Q: What does ωB97X-D3(BJ) give for gaseous Ta(NtBu)Br3⁻ (doublet, anion of: tribromo(tert-butylimido)tantalum)?
A: The Hirshfeld charge q(Ta) is 0.36 e, the Hirshfeld charge q(NtBu) is -0.39 e, the Hirshfeld q$_{min}$(Br) is -0.34 e, the Hirshfeld charge of the most positive bromine atom is -0.29 e, the Hirshfeld spin on Ta is 0.81 and the integrated Hirshfeld spin density on the tert-butylimido ligand is -0.01.

Q: What does PBEsol ΔSCF on r²SCAN+rVV10 geometries give for a surface Si atom (bonded to 3 O, and to O of the adsorbate; 1.3 Å below the adsorbate-free surface's top heavy atom) beside reacted SiPh(OMe)3 (split into C8H11O2Si (on O) and CH3O (on Si)) on amorphous SiO$_{2}$ after drying, with 1.4 free OH/nm² and exposed, strained Si centers (adsorption density 0.69 nm⁻²) (remark: its lab check passed, but had no case like this; one small patch, and a learned potential made the glass; the surface is metastable, as it has a lower form; other products may be lower)?
A: The Si 2p3/2 XPS binding energy referred to the vacuum level of the surface before adsorption and calibrated to a single measured peak is 108.21 eV and the ΔBE(Si 2p3/2) vs. the substrate peak is -0.36 eV.

Q: What does ωB97M-V//ωB97X-D3(BJ) give for the gas-phase ligand exchange SiH(CH3)3 + SiH2Cl2 → SiHCl(CH3)2 + SiH2ClCH3?
A: The ratio of the Eckart tunneling-corrected to the uncorrected rate constant for the highest TS at 100 °C is 1, the ratio of the Eckart tunneling-corrected to the uncorrected rate constant for the highest TS at 200 °C is 1, the ratio of the Eckart tunneling-corrected to the uncorrected rate constant for the highest TS at 300 °C is 1 and the ratio of the Eckart tunneling-corrected to the uncorrected rate constant for the highest TS at 400 °C is 1.

Q: What does harmonic transition-state theory on r²SCAN+rVV10//rev-vdW-DF2 give for the reaction acac* + NH3* → Hacac* + NH2* on Ir(211) (Hacac: acetylacetone (enol), acac: acetylacetonate) (remark: the same calculation in rev-vdW-DF2 missed its lab check on barriers; the barrier may be too low, as DFT didn't follow the whole path)?
A: The log10 k$_{fwd}$ (s⁻¹ per site, unit coverages) at 200 °C is 1.5, the log10 k$_{fwd}$ (s⁻¹ per site, unit coverages) at 300 °C is 3.4, the log10 k$_{fwd}$ (s⁻¹ per site, unit coverages) at 400 °C is 4.8 and the lg(k$_{rev}$/s⁻¹) at 300 °C, site-normalised, unit coverages is 4.2.

Task: estimate the r2SCAN meta-GGA result for an O atom (bonded to 3 Ga at 1.88 to 1.96 Å) in amorphous phase of In-Ga-Zn-O with 1:4:1 cation stoichiometry (quenched structure 2, no defects) (remark: such values missed their lab check; a learned potential made the glass).
Answer: electric quadrupole coupling constant C_Q of the O-17 nucleus 6.09 MHz and quadrupole asymmetry parameter η 0.10

Q: What does rev-vdW-DF2 give for the reaction SiClI2* → SiClI* + I* on Co/Si-terminated CoSi(100) (remark: this method missed its lab check)?
A: The energy barrier for the surface reaction from the adsorbed initial state is 0.19 eV.

Q: What does HSE06 on r²SCAN geometries give for a Zn atom (bonded to 4 O; 2.98 Å from the defect) at an O vacancy holding two H (charge +2; as one H on metal and a hydroxyl; the missing O was bonded to 4 In; nearest metals In at 2.1 Å, In at 2.2 Å, In at 2.7 Å, In at 3.1 Å and In at 3.5 Å) in a-InZnO (In:Zn = 2:1) (remark: such values missed their lab check; a learned potential made the glass)?
A: The C_Q (e²qQ/h) of ⁶⁷Zn is 22.1 MHz.

Q: What does r²SCAN+rVV10//rev-vdW-DF2 give for the H-transfer step from adsorbed CH$_{3}$CH(CH$_{3}$)NH$_{2}$ to the Rh(111) surface, CH$_{3}$CH(CH$_{3}$)NH$_{2}$* → CH$_{3}$C(CH$_{3}$)NH$_{2}$* + H* (remark: not checked against measurements; the slab's lower magnetic state isn't used)?
A: The reaction energy with each species adsorbed separately is -0.23 eV.